AlAs₂Ga₅N₄ in P3m1, no. 156, C(N) (site 2 of 4), substituted fraction x = 1/12
functional: DFT (PBEsol)
remark: doubtful
substitution energy: 0.8 eV